Computed values

Formula & Symmetry & Case & Theory & Remark & PAW-sphere p spin population of the atom [electrons] \\
\hline
ZrHfO4 & Pc & Al–La complex (AlZr–LaHf), polar orthorhombic phase, Hf and Zr in alternate (001) planes, charge -1, spin 1/2, about C1 symmetry, nucleus: O with 1 O at 2.11 Å, 1 Zr at 2.12 Å and 2 Hf at 2.13 to 2.17 Å, 2.11 Å from the atom with the most spin & hybrid DFT (HSE06) & this charge is never the stable one & 0.398 \\
HfO2 & Pca21 & Al on Hf's site next to a vacancy of O, charge +2, spin 1/2, on the O site with 4 Hf at a mean 2.18 Å, about C1 symmetry, nucleus: O with 3 Hf at 2.05 to 2.25 Å, 2.62 Å from the atom with the most spin & hybrid DFT (HSE06) & the electron may be partly the host's own & 0.055 \\
α-Al2O3 & R-3c & Si on Al's site next to interstitial O, charge 0, spin 1/2, about C1 symmetry, nucleus: O with 3 Al at 1.83 to 1.94 Å and 1 O at 1.89 Å, 1.89 Å from the atom with the most spin & hybrid DFT (HSE06) & this charge is never the stable one & 0.402 \\
w-AlN & - & Zr–N complex (Zr_Al–N_i), charge +1, spin 1/2, about C1 symmetry, nucleus: N with 1 N at 1.34 Å, 1 Al at 1.79 Å and 1 Zr at 2.06 Å, part of the defect and with the most spin & hybrid DFT (HSE06) & - & 0.385 \\
monoclinic ZrO2 & P21/c & Ru on Zr's site, charge +2, spin 1, about C1 symmetry, nucleus: O with 1 Ru at 1.84 Å and 2 Zr at 2.29 to 2.30 Å, 1.84 Å from the atom with the most spin & hybrid DFT (HSE06) & the ground state is unsure & 0.153 \\
α-GaN & - & Ca–Li complex (Ca_Ga–Li_i), charge +1, spin 1/2, about Cs symmetry, nucleus: N with 4 Ga at 1.92 to 1.95 Å, 2.81 Å from the atom with the most spin, mean of 2 alike & hybrid DFT (HSE06) & - & 0.045 \\
h-BN & P6_3/mmc & Mg–Si complex (MgB–SiB), at the measured lattice, charge +1, spin 1/2, about C1 symmetry, nucleus: N with 2 B at 1.43 to 1.44 Å and 1 Mg at 2.00 Å, with the most spin & hybrid DFT (HSE06) & - & 0.478 \\